| crystal | symmetry | case | functional | remark | result |
|---|---|---|---|---|---|
| alpha-quartz SiO2 | P3221 | C on O's site next to interstitial F, charge 0, spin 1/2, about C1 symmetry, nucleus: O with 2 Si at 1.61 to 1.62 Å, 3.47 Å from the atom with the most spin | DD-PBE0 on HSE06 geometries | - | a_iso(¹⁷O) -1.91 MHz; oxygen-17 anisotropic hyperfine constant b, defined by A∥ = a + 2b -0.55 MHz; nuclear quadrupole coupling constant of ¹⁷O -5.53 MHz; Voronoi spin population of the atom 0.005 electrons |
| Mo(CH3) on the (110) surface of molybdenum | - | - | rev-vdW-DF2 | - | minimum Mo-Mo bond length between adsorbate and surface 2.42 Å; d_min(C–Mo), adsorbate C to surface Mo 2.43 Å; Mo–C bond distance in the adsorbate 2.19 Å; max. C-H bond length (adsorbate) 1.13 Å |
| free-standing (110) slab of polar orthorhombic (Pca21) Hf0.5Zr0.5O2 with 4 cation layers | - | spontaneous polarization along c, Hf/Zr/Hf/Zr plane sequence, bare slab | r²SCAN+rVV10 | not checked against measurements | ⟨d_M–O⟩ for surface μ_2-O 2.00 Å; average Bader charge of 2-fold coordinated surface O -1.25 e; ⟨d_M–O⟩ for surface μ_3-O 2.10 Å; average Bader charge of 3-fold coordinated surface O -1.31 e |
| CCHCHCHCC* → CCHCCHCC* + H* on Ru(10-15) | - | - | r²SCAN+rVV10//rev-vdW-DF2 | not checked against measurements | energy change of the surface reaction, each species adsorbed on its own 0.41 eV |
| the gas-phase reaction HfCp2Me2 + H2O → HfCp2Me(OH) + CH4 | - | - | PBE0-D3(BJ) | not checked against measurements | ΔH_298K for the reaction -149.5 kJ/mol; entropy change of the reaction at 298 K and 1 bar -8 J/(mol K) |
| the gas-phase silylation Nb(CH3)3Cl2 + Si2H6 → Nb(SiH3)(CH3)3Cl + SiH3Cl | - | - | ωB97X-D3(BJ) | - | Δ‡S at 298 K and 1 bar (singlet PES, referenced to separated reactants) -199.3 J/(mol K); ZPE(TS) − ΣZPE(isolated reactants) for the singlet path 16.6 kJ/mol |
| (0001) surface of AlN, hydrogen-terminated away from the reaction site | - | reaction GaCH3(g) + NH2* → NH(GaH(CH3))* (insertion in a surface bond) at a surface Al atom, H adatoms at 0.75 per surface atom, one of them on an adjacent Al, 1.00 nm² cell | transition-state theory on HSE06-D3(BJ)//r²SCAN+rVV10 | not checked against measurements; a higher saddle may lie on the way; the surface rearranged as it relaxed | log10 of the rate in s⁻¹ per unoccupied site for gas-phase reactant at 1 Torr crossing the barrier at 1100 °C 2.0; log10 of the rate in s⁻¹ per unoccupied site for gas-phase reactant at 1 Torr crossing the barrier at 1350 °C 2.2; log10 of the rate in s⁻¹ per unoccupied site for gas-phase reactant at 1 Torr crossing the barrier at 1600 °C 2.3 |
| distorted cubic TaN(100) without adsorbates | - | O atom (bonded to H and C, and to Ta of the surface; donating an H bond to O) of intact adsorbed acetylacetone (enol), adsorbate coverage of 0.65 per nm² | PBEsol ΔSCF on r²SCAN+rVV10 geometries | its lab check passed, but had no case like this; the thin slab distorts; the surface is metastable, as it has a lower form; the slab is probably too thin, so it may be 0.4 eV off; at best metastable, as a reacted form is lower | BE(O 1s) relative to the Fermi edge with single-line experimental calibration 533.12 eV |
| the Σ41 (443)[1-10] symmetric tilt grain boundary in fcc Al | - | - | GGA-PBEsol | the same calculation in r2SCAN missed its lab check | σ_GB (grain boundary energy) 0.422 J/m^2 |
| ZnEt2 adsorbed on chlorinated monoclinic HfO2(-111), with 2.3 terminal Cl and 6.9 bridging Cl per nm² | - | non-dissociative adsorption, θ = 0.76 nm⁻² | HSE06-D3//r²SCAN+rVV10 | not checked against measurements | adsorption energy, defined as E(adsorbate/surface) − E(surface) − E(free adsorbate) -0.68 eV |
| Ge-Ge bond-breaking step in germanium etching by aqueous F⁻ (cluster model Ge(GeH3)(OH)2-GeH3) | - | explicit solvation by 3 extra waters, 1 molar etchant, direct channel, not via an adduct | LC-ωPBE-D3(BJ)/SMD//B3LYP-D4 | this method missed its lab check; the change with temperature is unreliable; ωB97M-V's barriers for Ge and SiGe are far above those from measured etch rates | log10 of the pseudo-first-order Eyring rate constant per bond in s⁻¹ at 80 °C and 1 mol/L etchant -8.2 |
| 3C-silicon carbide | F-43m, #216 | vacancy-O pair (V_C–O_C), 3C polytype, charge +1, spin 1/2, about Cs symmetry, nucleus: Si with 3 C at 1.87 to 1.91 Å and 1 Si at 2.63 Å, with the most spin, mean of 2 alike | PBEsol on HSE06 geometries | the isotropic part lacks core polarization | isotropic hyperfine constant a(²⁹Si) -166 MHz; anisotropic ²⁹Si hyperfine constant b (A∥ = a + 2b) -22.6 MHz |
| amorphous Si3N4 with 4.3 NH2 and 4.3 NH per nm² | - | MoCl5 adsorbed, 1.16 nm² cell | r²SCAN+rVV10 | not checked against measurements; includes a surface proton's move; one patch of a glass that a learned potential made; the slab has a lower form | molecular E_ads, negative for exothermic adsorption -2.49 eV |
| isolated neutral Sc–Zr atom pair | - | lowest unrestricted SCF solution located | scalar-relativistic r²SCAN | - | mean-square total spin ⟨S²⟩ at a distance of 0.6 Å 0.76; mean-square total spin ⟨S²⟩ at a distance of 0.7 Å 0.76; mean-square total spin ⟨S²⟩ at a distance of 0.8 Å 0.76; mean-square total spin ⟨S²⟩ at a distance of 0.9 Å 0.75; mean-square total spin ⟨S²⟩ at a distance of 1 Å 3.76; mean-square total spin ⟨S²⟩ at a distance of 1.1 Å 3.76 |
| isolated neutral Tc–I atom pair | - | lowest state found, referenced to the free atoms | scalar-relativistic MP2 | not checked against measurements; less sure, as one determinant describes the pair poorly | interatomic potential energy U(r) at r = 2.4 Å -2.437 eV |
| Si0.5Ge0.5(100)-(2×1), with one H on each dimer atom | - | surface Ge atom (bonded to H and 2 Ge, and to Al of the adsorbate; 0.2 Å above the adsorbate-free surface's top heavy atom) beside reacted AlMe2(OiPr) (inserted into a surface Ge-Si bond), coverage 0.82 per nm² | r²SCAN ΔSCF on r²SCAN+rVV10 geometries | its lab check passed, but had no case like this; one random arrangement of the alloy; a 3p hole stands in for the 3d one; other products may be lower | binding energy E_b of the germanium 3d5/2 level with respect to the vacuum level of the surface without adsorbates (calibrated to one measured line) 33.37 eV; XPS chemical shift of Ge 3d5/2 from the substrate component -0.26 eV; initial-state contribution to the Ge 3d5/2 core-level shift relative to the substrate peak -0.51 eV; final-state term of ΔE_B(Ge 3d5/2) relative to the substrate peak 0.25 eV |
| polar orthorhombic ZrO2 (space group 29) with cation-site Ba at 3.12% and compensating O vacancies on 1.56% of the O sublattice | - | -1% biaxial strain relative to the polar phase's (001) plane, lowest-energy orientation for this phase, one Zr31BaO63 SQS cell | r²SCAN+rVV10 | - | V per cation 33.75 Å^3; in-plane film stress, averaged over the two in-plane directions (tensile > 0) -4.3 GPa |
| isolated Rh adatom on Rh(111) with 0.25 ML of W substituted into the surface layer | - | - | transition-state theory on PBEsol | not checked against measurements; the added element's arrangement is assumed | adatom hop rate per path along the easy diffusion direction at 25 °C 3.3e-05 s⁻¹; adatom hop rate per path along the easy diffusion direction at 100 °C 0.082 s⁻¹; adatom hop rate per path along the easy diffusion direction at 250 °C 600 s⁻¹; adatom hop rate per path along the easy diffusion direction at 400 °C 83000 s⁻¹ |
| reaction HCl* → Cl* + H* on Si-terminated tetragonal MoSi2(112) precovered with 4.8 Si per nm² | - | lateral cell area: 1.24 nm² | rev-vdW-DF2 | this method missed its lab check on clean surfaces' barriers; an adsorbed state may be short-lived | reverse reaction barrier with respect to separately adsorbed products 1.74 eV |
| substitutional Ni on the S site in freestanding 2H-MoS2 monolayer | - | - | r²SCAN+rVV10 | not checked against measurements | formation energy when neutral (from fcc Ni and α-S) 3.62 eV |
| interstitial hydrogen near the interfaces of Si3N4 with the two polar faces of Al0.25Ga0.75N | - | 5.0 Å into the amorphous Si3N4 from interface 1, the metal face, (0001), of Al0.25Ga0.75N against Si3N4, bonded to 1 N at charge +1, bonded to 1 Si at charge -1 | r2SCAN meta-GGA | one site in one model; one charge is only metastable; its depth differs with its charge; the same calculation in HSE06 missed its lab check | (+1/0) charge transition level above the VBM of Al0.25Ga0.75N 4.10 eV |
| Al7InN8 | Cm, #8 | W replacing Al (W_Al), ordered alloy, Wyckoff position 4b, coordinated by 4 N at an average distance of 1.90 Å | r²SCAN with HSE06 band edges | spin-orbit coupling matters here, and is left out; less sure for a partly filled d or f shell; an unsure finite-size correction; the host's gap may be too narrow | (3+/2+) thermodynamic transition level above the valence band edge 1.65 eV; (3+/2+) thermodynamic transition level below the conduction band edge 2.89 eV |
| the gas-phase dissociative electron attachment e⁻ + Fe(CO)3(SMe2) → Fe(CO)3⁻ + Me2S | - | - | r²SCAN-D4//ωB97X-D3(BJ) | not checked against measurements; a ground state's spin is unsure | 0 K thermochemical threshold energy -0.51 eV |
| SiO2/GaN (polar faces) | - | Si atom (bonded to 4 O at 1.59 to 1.83 Å; 3.2 Å from the defect's centre; 3.9 Å into the amorphous SiO2 from the interface at the Ga face (0001) of GaN) at an O vacancy (charge +2; 3.6 Å into the amorphous SiO2 from the interface at the Ga face (0001) of GaN) in a stack | PBEsol ΔSCF on HSE06 geometries | atoms' shifts narrowly missed their lab check; one small model of the interface; atoms move off their sites; the frozen core made Si's shifts 12% too large in test molecules | Si 2p CLS vs. the same atom with the defect absent 1.94 eV; initial-state term of ΔE_B(Si 2p) relative to the same atom in the defect-free model 2.04 eV; final-state component of the Si 2p CLS vs. the same atom in the defect-free cell -0.10 eV |